{"formula": "GaAs/In0.1875Al0.8125As0.625P0.375 on GaAs(001)", "xc": "HSE06 + SOC", "CBO (In0.1875Al0.8125As0.625P0.375 − GaAs) [eV]": 0.124, "VBO (GaAs − In0.1875Al0.8125As0.625P0.375) [eV]": 0.584, "calculated E_g(GaAs) [eV]": 1.304, "calculated E_g(In0.1875Al0.8125As0.625P0.375) [eV]": 2.012}